First-principles data

the gas-phase dissociative ionization e⁻ + ScCl₃(py) → ScCl₃⁺ + pyridine + 2 e⁻ (py: pyridine) was studied in ωB97M-V//ωB97X-D3(BJ) (remark: not checked against measurements), where its thermodynamic energy threshold E_thr at 0 K equals 12.65 eV.
Within r2SCAN, a Ga atom (bonded to 4 O; 3.84 Å from the defect) at interstitial H (charge +1; as a hydroxyl; nearest metals Ga at 2.3 Å, Ga at 2.4 Å, In at 2.5 Å, Ga at 3.0 Å and In at 3.0 Å) in amorphous indium gallium oxide with an atomic In:Ga ratio of 1:2 (remark: such values missed their lab check; a learned potential made the glass) is found to have a ⁷¹Ga quadrupole coupling constant (C_Q) of 14.3 MHz and an EFG asymmetry parameter η of 0.89.
The reaction CH3* → CH3(g) (desorption of a radical) at a surface In atom at the trench's edge on otherwise clean InAs(001)-β2(2×4) (a neighbouring As bears nothing, 2.96 nm² cell) was studied in rev-vdW-DF2//r2SCAN+rVV10 (remark: not checked against measurements), where its desorption energy equals 1.29 eV.
An O atom (bonded to 2 Ga and 1 Zn; 2.93 Å from the defect) at interstitial H (charge -1; as a hydroxyl; nearest metals Zn at 2.4 Å, Ga at 2.5 Å, Ga at 2.6 Å, Zn at 2.6 Å and Ga at 2.9 Å) in amorphous gallium zinc oxide with an atomic Ga:Zn ratio of 1:1 was studied in r2SCAN (remark: such values missed their lab check; a learned potential made the glass; metals trap two of the electrons), where its ¹⁷O quadrupole coupling constant (C_Q) equals 4.85 MHz and its EFG asymmetry parameter η equals 0.65.
An O atom (bonded to 2 In and 2 Zn; 3.74 Å from the defect) at interstitial H (charge +1; as a hydroxyl; nearest metals In at 2.5 Å, In at 2.6 Å, Zn at 2.7 Å, In at 2.8 Å and Zn at 2.9 Å) in amorphous indium zinc oxide with an atomic In:Zn ratio of 2:1 was studied in LAK on r2SCAN geometries (remark: such values missed their lab check; a learned potential made the glass), where its ¹⁷O quadrupole coupling constant (C_Q) equals 1.87 MHz.
The band of the O-H stretch of hydrogen-bonded OH bonded to Si (one mode per cell) at the reacting site after the step Hf-O-H* + TiCl4 → Hf-O-TiCl3* + HCl (earlier: HfCl4 binds at O-H and loses Cl as HCl, then H2O replaces the grafted group's Cl with OH, releasing HCl (three times)) on α-cristobalite SiO2(101) with 4.9 single silanols per nm² (1.6 nm² cell) was studied in rev-vdW-DF2 (remark: the product may have lower forms), where its average interatomic distance in the bonds that stretch equals 0.986 Å.
Within PBEsol, the band of the antisymmetric C-H stretch of CH3 bonded to C (the lower in wavenumber of 2 such; 2 modes per cell) at the reacting site after the step Ru(dmbd)(CO)3 → Ru(dmbd)(CO)2* + CO* (dmbd = 2,3-dimethylbutadiene) on pristine W(110) (1.1 nm² cell) (remark: not checked against measurements; the product may have lower forms) is found to have an IR intensity per cell with the field normal to the surface of 8.0 km/mol.
Within r2SCAN+rVV10 on r2SCAN geometries, brittle cleavage along a (100) sheet of Zr solutes occupying Ti lattice sites in TiN in Fm3̄m, no. 225 (2.79 Zr per nm² or 1 per 4 primitive cells of the plane, neutral cell, cut between atomic planes 2.12 Å apart, with Ti and N outermost on both sides) (remark: not checked against measurements) is found to have a change in work of separation per Zr solute atom vs. the undoped crystal, without surface relaxation of -0.54 eV, a maximum traction under rigid separation (estimated at the r2SCAN peak-traction opening) of 31.6 GPa and a peak traction change Δσ_max/σ_max,0 relative to the pure crystal (estimated at the r²SCAN peak opening) of -6.9 %.
Within r2SCAN-D4//ωB97X-D3(BJ), an intermediate of the gas-phase ligand exchange MnCp2 + Al(CH3)3 → Mn(CH3)Cp + Al(CH3)2Cp (sextet, with both the old and the new bonds) (remark: not checked against measurements; a ground state's spin is unsure) is found to have a relative enthalpy at 298 K (vs. separated reactants) of -52.5 kJ mol⁻¹.
Within r2SCAN, polar orthorhombic (Pca21) Hf₀.₅Zr₀.₅O₂ with Ca on 6.25% of the cation sites and compensating vacancies on 3.12% of the O sites ((111) film at 0% biaxial strain, one quasi-random Hf15Zr15Ca2O62 cell, uniform polarization reversal through the tetragonal structure) (remark: not checked against measurements; the tetragonal structure is distorted) is found to have a ΔE_sw (switching barrier) of 47.1 meV per formula unit, an energy of the switched state referenced to the as-built state, dopants staying on the same sites of 39.2 meV per formula unit and a ferroelectric polarization P_s along c, half of the total reversal 2P_s of 42.4 μC/cm².
β-Ga₂O₃ (space group C2/m) doped with 1.6×10²¹ cm⁻³ Re (4.17% substitution on the Ga sublattice) (periodic array of neutral dopants, site beside 6 O, at the undoped r2SCAN lattice, site symmetry m, no spin-orbit coupling) was studied in LAK on r2SCAN geometries (remark: not checked against measurements; dopant states pin the Fermi level, so the carrier count is an estimate), where its Fermi energy E_F above the conduction-band minimum (CBM) equals 0.527 eV.
The point defect N(O) in θ-Al₂O₃ in C2/m, no. 12 (on the O site with 3 Al neighbours at a mean 1.79 Å, net spin 0 μB at charge +1 and 1 μB at charge 0) was studied in HISS (remark: a lower electronic state was found; such values missed their lab check), where its vertical photoluminescence energy for electron capture at charge +1 equals 0.88 eV and its vertical photoionisation energy for hole release from charge state +1 equals 6.96 eV.